| formula | symmetry | case | theory | result |
|---|---|---|---|---|
| AlTi2N | P63/mmc | Pt diffusion via vacancies, substitutional on the Al site, paired with V_Al | DFT (r2SCAN) | magnetic moment of Pt at the transition state 0 Bohr magnetons; relaxation volume at the saddle point 1.5 Å³; d_min(Pt-Al) at the TS 2.79 Å; d_min(Pt-Ti) at the TS 2.80 Å |
| Ta2AlC | P63/mmc | Pt on Ta's site | DFT (r2SCAN) | atomic magnetic moment of platinum 0 Bohr magnetons; defect relaxation volume 2.0 Å³; nearest Pt–Al separation 2.44 Å; nearest Pt–C separation 2.72 Å; nearest Pt–Ta separation 3.12 Å |